We ran evGW@r²SCAN on Pt substituting for Si in Si2N2O (space group Cmc21) (1 in 16) and found that its calculated energy of the lowest unoccupied state relative to the highest occupied state is 3.348 eV.

When a neutral Mg-on-Si antisite in Mg2Si (space group Fm-3m) (48-atom cell) is calculated with DFT-HSE06, the calculated energy of the lowest unoccupied state relative to the highest occupied state is 0.000 eV.

When the Se<sub>P</sub> defect in Cs<sub>2</sub>PtP<sub>2</sub> (space group C2/c) (1 out of 12) is calculated with DFT-HSE06, the calculated energy of the lowest unoccupied state relative to the highest occupied state is 1.060 eV, the net magnetic moment of the simulation cell (spin only) is 1 Bohr magnetons and the maximum site-projected spin moment is 0.270 Bohr magnetons.

When the Va<sub>P</sub> (q = 0) defect (4-fold site) in CsCd<sub>4</sub>P<sub>3</sub> (space group P4/mmm) (periodic cell with 32 atoms) is calculated with DD-RSH-CAM, the calculated energy of the lowest unoccupied state relative to the highest occupied state is 0.000 eV and the maximum site-projected spin moment is 0.098 Bohr magnetons.

When Al2NP (space group Cm) is calculated with DFT (LDA), the calculated energy of the lowest unoccupied state relative to the highest occupied state is 0.130 eV.

We ran optB88-vdW on Bi substituting for Pb in PbSe2 (space group I4/mcm) (1 in 8) and found that its calculated energy of the lowest unoccupied state relative to the highest occupied state is 0.000 eV.

When the Te<sub>P</sub> defect (next to 4 In) in In<sub>2</sub>Ga<sub>5</sub>P<sub>3</sub>Sb<sub>4</sub> (space group Cm) (1 out of 9) is calculated with r²SCAN+D4, the calculated energy of the lowest unoccupied state relative to the highest occupied state is 0.000 eV.

When kesterite-type copper zinc tin sulphide is calculated with DFT-PBEsol, the calculated energy of the lowest unoccupied state relative to the highest occupied state is 0.110 eV and the calculated widest DOS gap near the Fermi level E<sub>F</sub> is 0.313 eV.

We ran r²SCAN50 on the Va<sub>V</sub> (q = 0) defect in Al<sub>2</sub>V<sub>2</sub>O<sub>7</sub> (space group C2/c) (periodic cell with 44 atoms) and found that its calculated energy of the lowest unoccupied state relative to the highest occupied state is 5.181 eV, its net magnetic moment of the simulation cell (spin only) is 3 Bohr magnetons and its maximum site-projected spin moment is 0.823 Bohr magnetons.

We ran r²SCAN+rVV10 on the Ge<sub>Sb</sub> defect (site 1 of 2) in SiSb<sub>4</sub>Te<sub>7</sub> (space group P-3m1) (1 out of 12) and found that its calculated energy of the lowest unoccupied state relative to the highest occupied state is 0.000 eV.

When the P<sub>S</sub> defect (site 3 of 5) in ZrTi<sub>4</sub>S<sub>10</sub> (space group P-3m1) (1 out of 30) is calculated with optB88-vdW, the calculated energy of the lowest unoccupied state relative to the highest occupied state is 0.000 eV.

When the Cd<sub>Sn</sub> defect in Cu<sub>2</sub>HgSnS<sub>4</sub> (space group I-42m) (1 out of 5) is calculated with DFT-r2SCAN, the calculated energy of the lowest unoccupied state relative to the highest occupied state is 0.000 eV.

When Te substituting for Al in zinc-blende AlP (space group F-43m) (12.5% Te) is calculated with optB86b-vdW, the calculated energy of the lowest unoccupied state relative to the highest occupied state is 0.000 eV.

We ran HSE06+D3(BJ) on the P<sub>Se</sub> defect in Hf<sub>2</sub>SnS<sub>5</sub>Se (space group P3m1) (1 out of 4) and found that its calculated energy of the lowest unoccupied state relative to the highest occupied state is 0.000 eV.

We ran optB88-vdW on the Re<sub>Bi</sub> defect in GeBi<sub>2</sub>Te<sub>4</sub> (space group R-3m) (1 out of 8) and found that its calculated energy of the lowest unoccupied state relative to the highest occupied state is 0.000 eV.

When the Va<sub>Sb</sub> (q = 0) defect (site 1 of 5) in Bi<sub>5</sub>Sb<sub>7</sub> (space group Cm) (periodic cell with 36 atoms) is calculated with DFT-HSE06, the calculated energy of the lowest unoccupied state relative to the highest occupied state is 0.000 eV.

We ran DD-r²SCANH on the Pb<sub>Ga</sub> defect (site 2 of 3) in In<sub>2</sub>Ga<sub>3</sub>AlP<sub>6</sub> (space group Pm) (1 out of 6) and found that its calculated energy of the lowest unoccupied state relative to the highest occupied state is 0.000 eV.

We ran vdW-DF2 on the Ni<sub>In</sub> defect in wolframite indium orthoniobate (1 out of 4) and found that its calculated energy of the lowest unoccupied state relative to the highest occupied state is 0.000 eV.

When the As<sub>S</sub> defect (site 3 of 3) in MgLa<sub>3</sub>AlS<sub>7</sub> (space group P6<sub>3</sub>) (1 out of 14) is calculated with HSE12, the calculated energy of the lowest unoccupied state relative to the highest occupied state is 1.529 eV, the net magnetic moment of the simulation cell (spin only) is 1 Bohr magnetons and the maximum site-projected spin moment is 0.395 Bohr magnetons.

When S substituting for I (2-fold site) in PoI4 (space group P-1) (1 in 24) is calculated with HSE06+D3(BJ), the calculated energy of the lowest unoccupied state relative to the highest occupied state is 1.345 eV, the net magnetic moment of the simulation cell (spin only) is 1 Bohr magnetons and the maximum site-projected spin moment is 0.428 Bohr magnetons.

When Rh substituting for Mo in ZnMoO4 (space group P2/c) (1 in 4) is calculated with DFT-r2SCAN, the calculated energy of the lowest unoccupied state relative to the highest occupied state is 0.736 eV.

We ran optB86b-vdW on the Va<sub>S</sub> (q = 0) defect in Hg<sub>3</sub>STe<sub>2</sub> (space group Cm) (periodic cell with 36 atoms) and found that its calculated energy of the lowest unoccupied state relative to the highest occupied state is 0.165 eV.

When the Va<sub>Sn</sub> (q = 0) defect in SnSi<sub>3</sub> (space group Pmmn) (periodic cell with 32 atoms) is calculated with DFT-PBEsol, the calculated energy of the lowest unoccupied state relative to the highest occupied state is 0.000 eV.

We ran HSE06+D3(BJ) on the S<sub>Cl</sub> defect (3-fold site) in NaAgCl<sub>6</sub> (space group P-1) (1 out of 24) and found that its calculated energy of the lowest unoccupied state relative to the highest occupied state is 1.687 eV, its net magnetic moment of the simulation cell (spin only) is 1 Bohr magnetons and its maximum site-projected spin moment is 0.634 Bohr magnetons.